Calculated properties

crystal; system; functional; remark; min E_seg vs. substitutional solute in bulk Cu (E_seg < 0: segregation favored) [eV]
sigma-5 (210)[001] symmetric tilt grain boundary in fcc Cu with In impurity; one segregated atom for every 0.86 nm² of boundary; r2SCAN; this method missed its lab check; -0.85